Calculated properties

Q: What does r²SCAN give for wurtzite CdTe (10-10) (space group No. 186) (15.9 Å thin film)?
A: The specific surface energy is 0.24 J/m².

When Si3N4 (phase not stated) is measured, the mean surface energy is 1.8 J/m² (clean powder surface).
Q: What does RPBE give for beta-Si3N4 (0001) (space group No. 176) (4.4 Å thin film) (remark: doubtful: it includes the strain energy of another functional's geometry)?
A: The specific surface energy is 2.62 J/m².

Q: What does PET-OMat-S (machine-learned potential) give for the (010) surface of orthorhombic PtSi (space group Pnma) (9.0 Å film)?
A: The specific surface energy is 1.38 J/m².

Task: estimate the PBEsol result for the (100) surface of tetragonal SrHfO3 (space group I4/mcm) (8.7 Å film) (remark: doubtful: it includes the strain energy of another functional's geometry).
Answer: specific surface energy 1.41 J/m²

Task: estimate the PBEsol result for the (11-20) surface of TiMoC2 (space group R-3m) (6.1 Å film).
Answer: specific surface energy 3.26 J/m²

Task: estimate the PET-OMat-S (machine-learned potential) result for the (010) surface of Pb5S4Se (space group Immm) (5.9 Å film).
Answer: specific surface energy 0.09 J/m²

Task: estimate the PBEsol result for the (110) surface of PtNi3Al4 (space group P4/mmm) (10.2 Å film).
Answer: specific surface energy 1.64 J/m²

As measured, ZnSe (F-43m) has a surface energy of 0.6 J/m² ((110) face, fracture energy, fracture experiments).
Q: What does r²SCAN give for the (10-10) surface of wurtzite ZnSe (space group P63mc) (7.0 Å film)?
A: The specific surface energy is 0.37 J/m².

Task: estimate the RPBE result for Pb2SnSe3 (100) (space group No. 71) (6.4 Å thin film) (remark: doubtful: it includes the strain energy of another functional's geometry).
Answer: specific surface energy 0.44 J/m²

Task: estimate the MACE-MPA-0+D3(BJ) (machine-learned potential) result for Cd2AsCl (11-20) (space group No. 156) (9.0 Å thin film).
Answer: specific surface energy 0.25 J/m²

Task: estimate the PBE result for thortveitite-type Sc2Si2O7 (110) (10.3 Å thin film).
Answer: specific surface energy 0.79 J/m²

Q: What does WC give for the (11-20) surface of CsK3Cl4 (space group R-3m) (11.6 Å film) (remark: doubtful: it includes the strain energy of another functional's geometry)?
A: The specific surface energy is 0.26 J/m².

Task: estimate the PET-OMat-S (machine-learned potential) result for PtCuSn2 (010) (space group No. 58) (10.5 Å thin film).
Answer: specific surface energy 0.79 J/m²

Task: estimate the PBEsol result for the (010) surface of GaSbP2 (space group Ima2) (9.6 Å film).
Answer: specific surface energy 0.39 J/m²

Q: What does PET-OMat-S (machine-learned potential) give for PtTe (10-10) (space group No. 194) (14.6 Å thin film)?
A: The specific surface energy is 0.32 J/m².

Task: estimate the SevenNet-l3i5 (machine-learned potential) result for zincblende GaN (110) (space group No. 216) (9.5 Å thin film).
Answer: specific surface energy 1.66 J/m²

Task: estimate the PBEsol result for RuIrGe2 (010) (space group No. 31) (17.6 Å thin film).
Answer: specific surface energy 2.42 J/m²

Q: What does r²SCAN+D3(BJ) give for the (010) surface of InAl2As2Sb (space group Imm2) (6.4 Å film) (remark: doubtful: it includes the strain energy of another functional's geometry)?
A: The specific surface energy is 0.85 J/m².

Q: What does PBE give for CsRbSnBr6 (110) (space group No. 216) (11.8 Å thin film)?
A: The specific surface energy is 0.07 J/m².

Task: estimate the optB86b-vdW result for Pt2Al3 (0001) (space group No. 164) (5.2 Å thin film) (remark: doubtful: it includes the strain energy of another functional's geometry).
Answer: specific surface energy 1.61 J/m²

Task: estimate the rSCAN result for LaCo2As2 (101) (space group No. 139) (11.4 Å thin film) (remark: doubtful: it includes the strain energy of another functional's geometry).
Answer: specific surface energy 1.21 J/m²

Task: estimate the PBE result for HfMoN2 (11-20) (space group No. 187) (5.9 Å thin film).
Answer: specific surface energy 2.12 J/m²

Q: What does PET-OMat-S (machine-learned potential) give for the (001) facet of galena (PbS) (5.9 Å thin film)?
A: The specific surface energy is 0.09 J/m².

Q: What does PBE give for MoCo2B4 (100) (space group No. 71) (7.6 Å thin film)?
A: The specific surface energy is 3.02 J/m².

Task: estimate the r²SCAN result for Ga2NP (11-20) (space group No. 160) (5.3 Å thin film).
Answer: specific surface energy 0.81 J/m²

Measurements on Pd (fcc, Fm-3m) find a mean surface energy of 2.1 J/m².
Q: What does revPBE give for the (10-10) surface of hcp Pd (space group P63/mmc) (9.6 Å film)?
A: The specific surface energy is 1.13 J/m².

Q: What does r²SCAN give for Ag2CuSn (010) (space group No. 11) (9.3 Å thin film) (remark: doubtful: it includes the strain energy of another functional's geometry)?
A: The specific surface energy is 0.76 J/m².

Task: estimate the LDA result for the (11-20) surface of Ga2AlSbAs2 (space group P3m1) (6.2 Å film) (remark: doubtful: it includes the strain energy of another functional's geometry).
Answer: specific surface energy 0.75 J/m²

Q: What does PET-MAD-S 1.6 (machine-learned potential) give for MgLaHg2 (110) (space group No. 225) (10.5 Å thin film)?
A: The specific surface energy is 0.76 J/m².

Q: What does LDA give for MnCo (11-20) (space group No. 187) (4.9 Å thin film) (remark: doubtful: it includes the strain energy of another functional's geometry)?
A: The specific surface energy is 4.02 J/m².

Q: What does WC give for BAlNP (11-20) (space group No. 160) (9.5 Å thin film) (remark: doubtful: it includes the strain energy of another functional's geometry)?
A: The specific surface energy is 1.61 J/m².

Task: estimate the MACE-MPA-0 (machine-learned potential) result for FeNiB (010) (space group No. 46) (5.0 Å thin film).
Answer: specific surface energy 2.93 J/m²